Computed values

1. In3Sr (P63/mmc): GGA-PBE (remark: doubtful: it includes the strain energy of another functional's geometry) formation energy -0.31 eV atom⁻¹
2. MgZnSe2 (R3m): PBEsol+D3 formation energy -0.88 eV atom⁻¹
3. YLu3Hf8Zr4 (P-6m2, No. 187): GGA-PBEsol formation energy 0.05 eV atom⁻¹
4. RhPtO4 (Pmmm, No. 47): GGA-PBE (remark: doubtful) formation energy -0.65 eV atom⁻¹
5. 6H-ZnS (P63mc): GGA-PBEsol formation energy -0.83 eV atom⁻¹ [lab value: ZnS (sphalerite, F-43m): formation enthalpy = -202.9 kJ/mol (298 K)]
6. ferroelectric LiNbO3: LDA (remark: doubtful: it includes the strain energy of another functional's geometry) formation energy -2.90 eV atom⁻¹ [lab value: formation enthalpy = -1365.2 kJ/mol, or -2.8299 eV/atom (hexagonal, 298 K)]
7. MgGeSi2O6 (R3, No. 146): rev-vdW-DF2 formation energy -2.47 eV atom⁻¹
8. Sn7ZnO8 (Cm, No. 8), freestanding sheet, 1 ML: SevenNet-0+D3(BJ) (machine-learned potential) (remark: doubtful: it relaxed to a cell whose proportions differ from the given one's by over 8%) formation energy -1.26 eV atom⁻¹